First-principles data

- C_O accompanied by added F near the interface of an a-SiO<sub>2</sub> layer on a-InGaZnO<sub>4</sub> (model #2), within non-crystalline InGaZnO<sub>4</sub>, 1.9 Å from interface no. 1: HSE06 (remark: one site in one model; includes a wider rearrangement of the stack; an unsure charge correction; its depth differs with its charge; not checked against measurements) binding energy (positive if bound) relative to interstitial F 7.0 Å into the amorphous InGaZnO4 (Fermi level at the VBM of amorphous InGaZnO4) 1.10 eV, binding energy (positive if bound) relative to interstitial F 7.0 Å into the amorphous InGaZnO4 (Fermi level at mid-gap of amorphous InGaZnO4) 1.10 eV, binding energy (positive if bound) relative to interstitial F 7.0 Å into the amorphous InGaZnO4 (Fermi level at the CBM of amorphous InGaZnO4) 1.10 eV